Simulation summary

Q: What does r2SCAN+rVV10 give for Bi_Se (site 2 of 2) in RbKLi₂Se₂ (P4mm) (sublattice concentration 1/8)?
A: The net spin moment of the cell is 1 μB and the largest spin moment on one atom is 0.488 μB.

Q: What does r2SCAN+rVV10 give for Co_Li in ilmenite-type LiNbO₃ (R3̄) (25% Co-doped)?
A: The net spin moment of the cell is 2 μB and the largest spin moment on one atom is 2.049 μB.